{"compound": "F at the Σ11 (332)[1-10] symmetric tilt grain boundary in bcc Mo", "system": "1.07 solute atoms per nm²", "method": "DFT (r2SCAN)", "remark": "this method missed its lab check", "strongest-binding-site segregation energy, relative to the most stable site in bulk Mo (negative if bound) [eV]": -2.44}